Simulation summary

| Crystal | System | Functional | Remark | Net N growth per cycle (100 °C) [atoms/nm²] | Net Ti growth per cycle (100 °C) [atoms/nm²] | Net N growth per cycle (200 °C) [atoms/nm²] | Net Ti growth per cycle (200 °C) [atoms/nm²] | Net N growth per cycle (300 °C) [atoms/nm²] | Net Ti growth per cycle (300 °C) [atoms/nm²] |
|---|---|---|---|---|---|---|---|---|---|
| thermal ALD of TiN on N/Ti-terminated TiN(100) using TiCl₄ and then N₂H₄ | doses: 10 Pa for 2 s then 100 Pa for 10 s, with 5 s purges | a mean-field microkinetic model on rev-vdW-DF2 (worse than guessing on published processes) | this model missed its lab check; the model lacks some of a nitride's states, so a lack of growth may be false; whether it grows is reversed if a metal atom can join or leave the film with one halogen; no growth of TiN; that may be false, as this functional puts deposition too far uphill | 0.00 | 0.00 | 0.00 | 0.00 | 0.00 | 0.00 |